First-principles data

Task: estimate the LDA result for BiAgNa₂ (space group Cmcm).
Answer: directional harmonic mean hole mass ⟨1/m_h*⟩⁻¹ 0.315 m_0

Q: What does AK13 give for LiCa2AgF6 (space group R3)?
A: The theoretical E_g (direct) is 5.410 eV.

Q: What does r2SCAN give for Pb₃RhLa (space group I4mm)?
A: The mass per unit volume is 10.36 g/cc, the average nearest-neighbor distance ⟨d_NN⟩ is 2.815 Å, the a-axis length is 4.962 Å, the lattice parameter c is 11.24 Å and the average distance from the Pb site to the atoms in its nearest-neighbour shell is 3.002 Å.

Q: What does LAK give for NbZrSc₂Ge₂ (space group P-4m2)?
A: The N(E) within ~0.2 eV of E_F is 0.657 states/eV per atom.